Simulation summary

CsLiCd3O4 (Cm) was studied in DD-r²SCANH with spin-orbit coupling, where its excess of the least direct gap over the band gap by DD-r2SCANH equals 0.00 eV.